Computed values

HSE06 (partly with r2SCAN force constants) + T-matrix and Boltzmann transport predicts that the Mn interstitial (Mnᵢ) in 3C-silicon carbide (charge +2, 5 unpaired electrons, no free-carrier scattering, 1e20 defects/cm³, 300 K, relaxation-time approximation) (remark: the same calculation in r2SCAN missed its lab check on dopants that give free carriers; the defect's scattering is probably a little low; leaves out scattering by the defect's spin or reorientation; may not be converged in the phonon mesh) has a phonon frequency at 50% cumulative lattice thermal conductivity of 2.1 THz and a phonon mean free path ℓ at which the normalised accumulated κ is 50% of 2300 nm. HSE06 (partly with r2SCAN force constants) + T-matrix and Boltzmann transport predicts that a C atom occupying an In lattice site (C_In) in hexagonal indium nitride (charge +1, C relaxed off the site, no free-carrier scattering, 1e20 defects/cm³, 300 K, relaxation-time approximation) (remark: the same calculation in r2SCAN missed its lab check on dopants that give free carriers; the defect's scattering is probably a little low; from a small supercell, whose images affect the defect strongly; rough, as an atom is too loosely held to be harmonic) has a phonon frequency at 50% cumulative lattice thermal conductivity of 2.7 THz and a phonon mean free path ℓ at which the normalised accumulated κ is 50% of 22 nm.